Task: estimate the PBEsol+DMFT result for MnFe5CoGe in P2/m (+2% biaxial strain in the (100) plane).
Answer: highest long-lived on-site d-electron moment in the paramagnetic (PM) phase 3.101 μB and largest instantaneous d-shell moment m_inst 3.374 μB

Q: What does PBEsol+DMFT give for cubic perovskite strontium ferrate(IV) (+2% biaxial strain in the (111) plane)?
A: The highest long-lived on-site d-electron moment in the paramagnetic (PM) phase is 3.750 μB and the largest instantaneous d-shell moment m_inst is 3.912 μB.